Simulation summary

PBEsol on HSE06 geometries run on A-type lanthanum sesquioxide, point defect Sn(La), charge 0, spin 1/2, about C3v symmetry, nucleus: La with 7 O at 2.40 to 2.74 Å, 5.63 Å from the atom with the most spin, mean of 3 alike (remark: this charge is never the stable one; the isotropic part lacks core polarization) finished: isotropic hyperfine constant a_iso of ¹³⁹La = 18.3 MHz, axial component T of the ¹³⁹La A-tensor (A∥ = a_iso + 2T) = 2.04 MHz